Calculated properties

Q: What does HSE06-D3(BJ)//r²SCAN+rVV10 give for the reaction Al-O-H* + AlMe3 → Al-O-AlMe2* + CH4 (next cycle's ligand exchange; following O-H* + AlMe3 → O-AlMe2* + CH4 and then O-AlMe2* + H2O → O-AlMe(OH)* + CH4 and then O-AlMe(OH)* + H2O → O-Al(OH)2* + CH4; the grafted Al is bonded to one O and one OH of the surface) on α-cristobalite SiO2(101) with 4.9 single silanols per nm² (1.63 nm² cell) (remark: not checked against measurements; the reference surface relaxed to a lower form; the starting fragment isn't quite the equation's)?
A: The adsorption energy before reaction (negative if bound) is -1.57 eV, the reaction energy (from the separated reactants to the separated products) is -1.46 eV, the reaction energy (from the separated reactants to the separated products, at the best site found) is -1.84 eV, the reaction energy (from the separated reactants to the adsorbed products, before desorption) is -1.69 eV and the desorption energy of the gaseous product is 0.23 eV.